First-principles data

DFT (PBE) gives tetragonal iron trigallide (P4$_{2}$/mnm, no. 136) (-1.5% equibiaxial strain in (001)) a mean electron effective mass of 0.92 m_e.

r2SCAN+D3(BJ) gives trigonal In$_{3}$GaTe$_{2}$S$_{2}$ (P3m1, no. 156) (-0.75% equibiaxial strain in (0001)) a mean electron effective mass of 0.15 m_e.

DFT-LDA gives monoclinic Ge$_{4}$SSe$_{3}$ (Pm, no. 6) a mean electron effective mass of 0.23 m_e.

DFT-LDA predicts that Cs2Pb2ClBr5 (Fmm2) (-2.4% biaxial strain in the (010) plane) has a mean electron effective mass of 0.22 m_e.

r2SCAN meta-GGA predicts that Cr4S3Se3 (R3) (+0.8% uniaxial strain along [0001]) (remark: doubtful) has a mean electron effective mass of 0.39 m_e.

DFT (PBEsol) gives monoclinic aluminum orthoniobate (remark: doubtful) a mean electron effective mass of 1.29 m_e.

MS2 gives hexagonal LaYH$_{6}$O$_{6}$ (P-6, no. 174) a mean electron effective mass of 0.58 m_e.

vdW-DF gives orthorhombic AgLiTa$_{2}$O$_{6}$ (Cmmm, no. 65) (pressurized to 6 GPa) a mean electron effective mass of 0.43 m_e.

mBJ predicts that monoclinic HfWO$_{5}$ (Pm, no. 6) (strained +3.6% in shear between [010] and [001]) has a mean electron effective mass of 0.94 m_e.

r2SCAN meta-GGA predicts that orthorhombic Al$_{8}$AsPSb$_{6}$ (Amm2, no. 38) (strained +3.6% in shear between [001] and [100]) has a mean electron effective mass of 0.23 m_e.

r2SCAN+D3(BJ) gives hexagonal Ca$_{6}$GaN$_{5}$ (P6$_{3}$/mcm, no. 193) (at the lattice parameters of Sr$_{6}$GaN$_{5}$) a mean electron effective mass of 0.33 m_e.

DFT (PBE) predicts that SnGe2N4 (Imma) (-2% biaxial strain in the (001) plane) has a mean electron effective mass of 0.18 m_e.